* wurtzite GaN [P63mc], W on Ga's site, charge +1, 2 unpaired electrons, no free-carrier scattering, averaged over directions: HSE06 (partly with r²SCAN force constants) + T-matrix and Boltzmann transport (remark: the same calculation in r2SCAN missed its lab check on dopants that give free carriers; the defect's scattering is probably a little low; leaves out scattering by the defect's spin or reorientation; from a small supercell, whose images affect the defect strongly) lattice heat conductivity for 1 × 10¹⁷ defects per cubic centimetre at room temperature 237 W m⁻¹ K⁻¹, lattice thermal conductivity κ_L (300 K, 1e18 defects/cm³) 228 W m⁻¹ K⁻¹, lattice thermal conductivity at room temperature for a defect concentration of 1 × 10¹⁹ cm⁻³ 186 W m⁻¹ K⁻¹, κ_ph (T = 300 K, N_def = 1 × 10²⁰ cm⁻³) 96.1 W m⁻¹ K⁻¹, lattice thermal conductivity κ_L (300 K, 1e21 defects/cm³) 31.4 W m⁻¹ K⁻¹
* ordered Hf₀.₅Zr₀.₅O₂ [Pc], pair made of La on the Zr site and N on the O site, an ordered alloy, in its lowest form at each charge: HSE06 (remark: not checked against measurements) relaxation volume of the defect with charge +1, electron chemical potential at the VBM 17.8 Å3, trace of the relaxation volume tensor for q = +1, E_F at the CBM 19.5 Å3
* N on O's site near the interface of SiO2 on the polar faces of GaN, 1.2 Å into the amorphous SiO2 from interface 2, the N face, (000-1), of GaN against SiO2, at a site bonded to 2 Si: HSE06 (remark: one site in one model; a metastable level; this method missed its lab check) thermodynamic charge transition level ε(0/-1) referenced to the GaN valence band maximum 1.72 eV, (0/-1) charge transition level below the CBM of GaN 1.49 eV, (0/-1) charge transition level above the VBM of amorphous SiO₂ 2.76 eV, (0/-1) charge transition level below the CBM of amorphous SiO₂ 4.71 eV
* amorphous InGaZnO_x (In/Ga/Zn molar ratio 5/1/6), Ga atom (neighbours O at 1.79, 1.81, 1.89 and 1.92 Å; nearest metal Zn at 2.66 Å), defect-free, quenched sample 6: r²SCAN ΔSCF (remark: not checked against measurements; a learned potential made the glass) Ga 2p BE shift vs. mean Ga BE of the defect-free film -0.19 eV
* Ni/Si-terminated NiSi(010) with one Si atom 5.0 Å below the surface replaced by Mo, axes b < a < c: RPBE on rescaled rev-vdW-DF2 geometries (remark: the same calculation in rev-vdW-DF2 missed its lab check on pure metals) ΔE_sub (Mo from Mo(s), Si to Si(s)) 2.80 eV
* cassiterite (SnO₂), pair made of Nb on the Sn site and Zn on the Sn site, charge 0, spin 1/2, about Cs symmetry, nucleus: O with 2 Sn at 2.14 to 2.17 Å and 1 Zn at 2.27 Å, with the most spin: HSE06 atomic p spin population ρ_p (PAW sphere) 0.727 electrons
* F⁻-mediated aqueous cleavage, with NH₄⁺, of the Si-Si bond of SiF₂-Si on a cage edge, in a ten-atom silicon cluster model capped with H mimicking a (100) face, 3 further explicit waters, etchant at 1 mol/L, its parts already together, associative path: PBE0-D3(BJ)/SMD//B3LYP-D4 (remark: this method missed its lab check) ΔG(separated reactants → reactant complex) at 25 °C 24.0 kJ mol⁻¹, G(TS1) − G(separated reactants) for Si–F formation at 25 °C 29.9 kJ mol⁻¹, relative Gibbs energy of intermediate 1 (adduct, 25 °C, separated reactants = 0) -1.5 kJ mol⁻¹, G(INT2) − G(separated reactants) at 25 °C (bond broken, new group on the center) 48.5 kJ mol⁻¹, Gibbs free energy change ΔG from the free reactants to the 3rd intermediate (bond broken, central atom bearing a new group) at 25 °C 38.1 kJ mol⁻¹, free energy of the H-transfer transition state TS4 relative to the isolated reactants at 25 °C 40.9 kJ mol⁻¹
* aqueous cleavage of the Si-O bond of Si-OH at a corner of the cage Si4O6, whose other corners bear H (a cluster model of SiO2) by HF, 3 further explicit waters, etchant at 1 mol/L, associative path: r²SCAN-D4/SMD//B3LYP-D4 (remark: this method missed its lab check) Δ‡G at 25 °C (greatest increase from the reactants or any preceding local minimum) 39.7 kJ mol⁻¹, log₁₀(k_TST/s⁻¹) per bond (25 °C, [etchant] = 1 M) 5.8
* a free-standing (001) film of 6 cation layers cut from polar orthorhombic (Pca21) HfO2, polar axis c, with 3 H2O taken up on each face per 26 Å² cell, faces named by its polarization as cut: r²SCAN+rVV10 (remark: not checked against measurements; the film left that phase as it relaxed, and what it became depends on the search) ⟨M–O⟩ bond length of 3-coordinated O at the negative polar (P⁻) termination 2.07 angstrom, avg. O Bader charge (bound to 3 cations, negative polar face) -1.29 e, mean Bader charge of H2O bound to no cations (at the polarization's negative face) -0.02 e
* amorphous Ga₂O₃ (a-Ga₂O₃), Ga atom (bonded to 5 O; 3.80 Å from the defect) at an O vacancy holding two H (charge 0; as two H on metals; the missing O was bonded to 3 Ga; nearest metals Ga at 1.8 Å, Ga at 1.9 Å, Ga at 2.0 Å, Ga at 2.8 Å and Ga at 3.2 Å): r2SCAN (remark: not checked against measurements; a learned potential made the glass; with the core hole its sign may differ) initial-state chemical shift of the Ga 1s binding energy from its mean in the defect-free film 0.07 eV, initial-state Ga 1s core-level shift (CLS) from the same atom's binding energy in the pristine structure 0.07 eV
* F loss from WF₆* to give WF₅* and F* on the Si-terminated (112) facet of tetragonal-phase WSi₂ already carrying 18.5 W adatoms per nm², 1.24 nm² cell: harmonic transition-state theory on optB88-vdW//rev-vdW-DF2 (remark: the same calculation in rev-vdW-DF2 missed its lab check on clean surfaces' barriers; the layer is metastable; only an estimate, as no saddle converged; may be too fast, as any rise to the separated fragments isn't counted) log10 of the reaction probability per gas-surface collision at 300 °C 0.0
* Sc-doped antipolar orthorhombic Pbca Hf₀.₂₅Zr₀.₇₅O₂ with 12.5% Sc on the cation sites and 3.12% charge-compensating O vacancies on the O sites, stress-free, one quasi-random Zr21Hf7Sc4O62 cell: r²SCAN+rVV10 volume per cation 33.45 Å3
* an extra Sb atom in amorphous La2O3, charge -1, mean over cells' lowest sites: r2SCAN (remark: a learned potential made the glass) Bader charge of Sb -0.59 e, total magnetization 0.0 μ_B
* N occupying the oxygen site in underdense a-InGaZnO₄ (ρ = 4.75 g cm⁻³), at an O site originally bonded to Ga at 1.84 Å, In at 2.04 Å, In at 2.11 Å, Fermi level at the conduction band minimum, against ½N2 and ½O2: DD-PBE0 (remark: a learned potential made the glass; not checked against measurements, and a related check on crystals missed; one site in one model) formation energy in charge state +1 5.77 eV
* phosphorus-doped 2H-MoS₂ (P63/mmc) at a doping level of 5.8×10²⁰ atoms/cm³ (1.56% S-site substitution), bulk layered crystal, periodic array of neutral dopants, at the undoped r2SCAN+rVV10 lattice, no spin-orbit coupling: LAK on r²SCAN+rVV10 geometries (remark: not checked against measurements) E_VBM − E_F (pristine host, rigid bands, equal hole concentration) 0.324 eV, density of states at E_F with the host bands unperturbed and E_F shifted to give the same hole concentration 2.9e+21 per eV per cm³
* Be-substituted polar orthorhombic HfO₂ with Be on 3.12% of cation sites and 1.56% of the O sites vacant to compensate it, (111) film at +2% biaxial strain, one quasi-random Hf31BeO63 cell, uniform polarization reversal through the tetragonal structure: r²SCAN+rVV10 (remark: the tetragonal structure is distorted) cell volume per cation at the saddle point 33.69 Å3, computed E_g (at the transition state) 4.64 eV